Computed values

SrMnO3 (No. 194) | PET-OMat-S (machine-learned potential) | lowest ω_opt(Γ) (< 0 if imaginary) -72.01 cm-1
1T-HfSe2 (No. 164), (0001)-plane biaxial strain: +1.5% | PBE+D3(BJ) | conduction-band effective mass 0.47 m0
fcc Al, external pressure of 6 GPa | GGA-PBE | average DOS within approximately ±0.2 eV of the Fermi level 0.367 states/eV per atom | ⟨v_F⟩ 14.68 10⁵ m/s
orthorhombic BaTiO3 | GW (G₀W₀@PBE) | computed band gap E_g 3.6 eV; vs experiment: BaTiO3 (P4mm): band gap 3.25 eV